Simulation summary

r²SCAN on r²SCAN+rVV10 geometries gives an isolated slab with 8 metal-atom layers built from bulk ferroelectric Pca21 Hf₀.₅Zr₀.₅O₂ in the (101) orientation (P ∥ c, alternating Hf/Zr planes, 1 H₂O(ads) per face and 1 H⁺ moved (P+ face → P− face) per 37 Å²) (remark: not checked against measurements; sensitive to the arrangement of H) a difference in vacuum energy level, positively poled face minus negatively poled face of -0.30 eV. HSE06 on r²SCAN+rVV10 geometries predicts that a free-standing (001) film of 4 cation layers cut from polar orthorhombic (Pca21) HfO2 (polar axis c, with 2 H2O taken up on each face per 26 Å² cell) (remark: not checked against measurements; it may have no barrier to the lower form; sensitive to the arrangement of H; only metastable) has a difference in vacuum energy level, positively poled face minus negatively poled face of -0.80 eV. r²SCAN on r²SCAN+rVV10 geometries gives an isolated slab with 8 metal-atom layers built from bulk ferroelectric Pca21 ZrO₂ in the (101) orientation (polar axis: c, adsorbed H₂O: 3 per face, cell area: 37 Å²) (remark: not checked against measurements; it may have no barrier to the lower form; sensitive to the arrangement of H; only metastable) a difference in vacuum energy level, positively poled face minus negatively poled face of -2.50 eV.